Simulation summary

1. tetragonal Rb2TeBr4I2 (I4/m), (101)-oriented surface, 6.4 Å thick: GW (G0W0 from PBEsol) theoretical smallest direct gap 4.518 eV
2. Ca4O3F2 (C2/m), (001) surface, 14.3 Å film: PBEsol theoretical smallest direct gap 4.019 eV
3. rhombohedral AgSCO3F3 (R-3): HSE06+D3(BJ) theoretical smallest direct gap 5.438 eV
4. monoclinic Ge5S2SeTe2 (Cm), (010)-oriented surface, 7.9 Å thick: r2SCAN theoretical smallest direct gap 0.723 eV
5. monoclinic ZrSnS4 (P21/m): HSE06+D3 theoretical smallest direct gap 2.282 eV
6. tetragonal Hf2TiO6 (P42/mnm): HISS theoretical smallest direct gap 5.172 eV
7. orthorhombic GaAlN2 (Pna21), (010)-oriented surface, 9.4 Å thick: HSE06 theoretical smallest direct gap 3.734 eV
8. monoclinic Hf2PtS3Se3 (Cm), freestanding sheet, 2-layer stack: HISS theoretical smallest direct gap 1.876 eV, hole mass (harmonic mean over directions) 0.323 m_e
9. orthorhombic HBiSe2O6 (Cmc21): HSE06+D3(BJ) theoretical smallest direct gap 5.015 eV
10. orthorhombic CsHg2GaSe4 (I222), (001)-oriented surface, 13.7 Å thick: PBEsol theoretical smallest direct gap 1.507 eV
11. LaCuO3 (P21/c), (001) surface, 12.5 Å film: r2SCAN+D4 theoretical smallest direct gap 1.247 eV
12. tetragonal Ag2AlBO4 (I-4), (100)-oriented surface, 9.6 Å thick: PBEsol theoretical smallest direct gap 1.245 eV
13. orthorhombic RbTlAu2I4 (I222), (010)-oriented surface, 4.3 Å thick: r2SCAN theoretical smallest direct gap 3.259 eV
14. trigonal PoSbBr (P3m1), freestanding sheet, 2-layer stack: TPSS theoretical smallest direct gap 0.530 eV
15. orthorhombic SnGeO4 (Pmmm), (100)-oriented surface, 7.6 Å thick: HSE06 theoretical smallest direct gap 2.102 eV
16. monoclinic RbK4F5 (C2/m), (110)-oriented surface, 10.8 Å thick: HISS theoretical smallest direct gap 6.812 eV
17. tetragonal In2AlAs2Sb (I-4m2), (100)-oriented surface, 10.8 Å thick: PBEsol+D3(BJ) theoretical smallest direct gap 0.555 eV
18. monoclinic YbH2O2Cl (P21/m), (010)-oriented surface, 5.3 Å thick: HSE06 (remark: doubtful; 4f levels left out) theoretical smallest direct gap 5.841 eV
19. trigonal LaAuAsH (P3m1), (11-20)-oriented surface, 13.0 Å thick: HSE06 theoretical smallest direct gap 0.978 eV
20. tetragonal Cs2ZnSnTe4 (I-42m), (100)-oriented surface, 13.5 Å thick: HSE12s+SOC theoretical smallest direct gap 1.724 eV
21. BaPdO3 (P63mc), (10-10) surface, 4.9 Å film: HSE06 theoretical smallest direct gap 3.496 eV
22. Sr2OsH6 (Fm-3m), (110) surface, 5.3 Å film: TASK (remark: doubtful) theoretical smallest direct gap 3.143 eV
23. rhombohedral InGeTe3 (R-3): HSE06+D3 theoretical smallest direct gap 1.332 eV
24. triclinic AuGaTe3 (P-1), (010)-oriented surface, 19.2 Å thick: HISS theoretical smallest direct gap 0.456 eV